First-principles data

1. amorphous In-Ga-Zn oxide (In:Ga:Zn = 1:1:2), O atom (neighbours Zn at 1.94 Å (which has 4 O), Zn at 1.94 Å (4 O), Zn at 2.00 Å (4 O), In at 2.25 Å (5 O)), defect-free, quenched sample 1, 1 eV broadening, energy scale calibrated to ZnO's measured peak: r2SCAN with half a core hole (remark: such values missed their lab check; a learned potential made the glass) onset of the O K-edge absorption (where the cross-section reaches 0.25 Mb) 531.73 eV, centroid of the O K-edge absorption (over 528 to 548 eV) 539.00 eV, peak energy of the O K-edge absorption (1st of 5 peaks) 534.3 eV, peak energy of the O K-edge absorption (2nd of 5 peaks) 536.6 eV, peak energy of the O K-edge absorption (3rd of 5 peaks) 538.6 eV, peak energy of the O K-edge absorption (4th of 5 peaks) 544.1 eV
2. Al2O3/4H-SiC(0001), Si atom (bonded to 1 O at 1.67 Å and 3 C at 1.88 Å; 0.8 Å into the 4H-SiC from the interface at the Si face (0001) of 4H-SiC) in a stack: HSE06 ΔSCF (remark: atoms' shifts narrowly missed their lab check; one small model of the interface; the frozen core made Si's shifts 12% too large in test molecules) core-level Si 2p binding-energy shift (relative to the mean line inside the 4H-SiC) 0.34 eV
3. copper dialuminide (space group I4/mcm), Co_Cu center: RPBE on r2SCAN geometries (remark: not checked against measurements) solution energy (against bulk Co and bulk Cu) -0.67 eV
4. bond scission of adsorbed Mo(CO)6 that gives Mo(CO)5* and CO* on Si-terminated MoSi2(112) with the tetragonal crystal structure: RPBE//rev-vdW-DF2 (remark: this method puts whole depositions too far uphill) reaction energy (each species adsorbed separately) -0.60 eV
5. α-cristobalite SiO2(101) with 4.9 single silanols per nm², reaction O-H* + Si(nPr)Cl3 → O-Si(nPr)Cl2* + HCl (first ligand exchange), 1.63 nm² cell: HSE06-D3(BJ)//r2SCAN+rVV10 (remark: r2SCAN+rVV10 missed its lab check on barriers; a higher saddle may lie on the way) activation barrier (from the adsorbed state) 0.84 eV, transition-state energy (relative to the separated reactants) 0.13 eV, reverse barrier (from the adsorbed products) 1.21 eV, overall barrier (largest rise from any state to a later one, desorption included) 0.84 eV
6. the gas-phase dissociation MgCl(NHtBu) → MgCl + NHtBu: PBE0-D3(BJ)//ωB97X-D3(BJ) (remark: not checked against measurements) bond dissociation energy at 0 K 3.09 eV
7. isolated system of one neutral lithium atom and one neutral indium atom, ΔE = E_pair − ΣE_atom, lowest electronic state identified: scalar-relativistic LDA (remark: not checked against measurements) interaction energy (0.35 Å apart) 860.5 eV, interaction energy (0.4 Å apart) 607.4 eV, interaction energy (0.45 Å apart) 442.0 eV, interaction energy (0.5 Å apart) 331.0 eV, interaction energy (0.6 Å apart) 197.9 eV, interaction energy (0.7 Å apart) 123.2 eV
8. isolated system of one neutral silicon atom and one neutral argon atom, ΔE = E_pair − ΣE_atom, lowest electronic state identified: scalar-relativistic MP2 (remark: not checked against measurements) interaction energy (0.45 Å apart) 865.4 eV, interaction energy (0.5 Å apart) 641.9 eV, interaction energy (0.6 Å apart) 379.6 eV, interaction energy (0.7 Å apart) 243.9 eV, interaction energy (0.8 Å apart) 167.1 eV, interaction energy (0.9 Å apart) 117.0 eV
9. W(110), with half a layer of O in threefold hollows (2×1), surface O atom (bonded to 3 W; level with the surface's top heavy atom; one of 8 alike): r2SCAN on r2SCAN+rVV10 geometries Bader charge of O (ground state) -1.12 e, Bader charge of O (with the core hole, counting its charge) -0.76 e
10. gaseous (cyclopentadienyl)tris(dimethylamido)hafnium (HfCp(NMe2)3), N atom (bonded to 2 C and Hf; one of 3 alike), molecule in isolation: PBEsol ΔSCF on r2SCAN+rVV10 geometries (remark: its lab check passed, but lacked some of these elements) core-level N 1s binding energy (from the vacuum level, calibrated to one measured line) 403.14 eV, core-level N 1s binding-energy shift (relative to N bonded to 3 H in gaseous NH3) -2.38 eV
11. gas-phase reaction Sn(CF3)Cl3 → SnCl3 + CF3: a collision-limit estimate on PBE0-D3(BJ) (remark: not checked against measurements) log10 of an upper bound on the high-pressure rate constant in s⁻¹ (200 °C) -4.9, log10 of an upper bound on the high-pressure rate constant in s⁻¹ (300 °C) -0.6, log10 of an upper bound on the high-pressure rate constant in s⁻¹ (400 °C) 2.3
12. diamond-cubic Ge (space group Fd-3m), interstitial Cu, charge +1: HSE06 (remark: rough, as an atom is too loosely held to be harmonic; rough, as it relaxed to another structure than r2SCAN's; that move may be an artifact of one k-point) on-site force constant of Cu (softest direction) 2.0 eV/Å², on-site force constant of Cu (intermediate direction) 2.0 eV/Å², on-site force constant of Cu (stiffest direction) 2.7 eV/Å²
13. a-HfO2 with 6.7 F/nm², reaction HfBr2* + 2 F* → Hf vacancy + HfF2Br2(g) at a top Hf atom (originally bonded to 5 F and 1 O), 1.19 nm² supercell: RPBE//r2SCAN+rVV10 (remark: not checked against measurements; a state may be metastable; one patch of a glass that a learned potential made; the surface is metastable, as it has a lower form) desorption energy of the etch product 1.12 eV
14. sinoite (disilicon dinitride oxide), Mn_Si center, best-case growth conditions for incorporation, μ_Mn = -0.56 eV and μ_Si = -1.69 eV with the elemental standard states as zero: r2SCAN with HSE06 band edges (remark: an unsure finite-size correction; not checked against measurements) formation energy with Fermi level at valence band top (charge -3) 16.59 eV, formation energy with Fermi level at valence band top (charge -4) 23.52 eV
15. free-standing ZrO2 slab (parent phase: monoclinic P21/c, orientation: (-111), cation layers: 5), HF uptake: 1 per 44 Å² per face: r2SCAN on r2SCAN+rVV10 geometries (remark: not checked against measurements) surface energy (mean of both faces, relative to the crystal and free HF at 0 K) 0.43 J/m2, energy relative to the bulk monoclinic (P21/c) phase and free HF at 0 K 119.6 meV per cation, energy change from the bare film (per HF taken up, negative if favorable) -1.962 eV
16. gas-phase dissociative ionization e⁻ + Hf(NMe2)(OH)2 → Hf(OH)2 + NMe2⁺ + 2 e⁻: ωB97M-V//ωB97X-D3(BJ) (remark: not checked against measurements; a ground state's spin is unsure; the ion is taken intact, though it has a lower isomer) thermochemical threshold energy at 0 K 12.47 eV